DFT results

Sc2TaNbO8 (C222)
functional: GGA-PBE
remark: doubtful
mean electron mass: 0.50 electron masses

MoTeSe (C2/m)
functional: LDA
remark: doubtful
mean electron mass: 0.58 electron masses